{"formula": "Si dangling bond (backed by two Si and one O) near the interface of SiO2 on Si(001) under 1.5% biaxial tension", "case": "0.8 Å from interface 2 on the Si side", "xc": "DFT-r2SCAN", "remark": "one site in one model; the same calculation in HSE06 failed its lab check", "+1/0 CTL with respect to the VBM of Si [eV]": 0.17}
{"formula": "a Si vacancy near the interface of Si4O5N2 on Si(001)", "case": "8.9 Å into the Si from interface 2, at a site bonded to 4 Si", "xc": "TASK", "remark": "one site in one model; one charge is only metastable; a nearby site is lower; a lower state of another sort isn't counted; the same calculation in HSE06 missed its lab check", "+2/+1 CTL with respect to the VBM of Si [eV]": -0.36}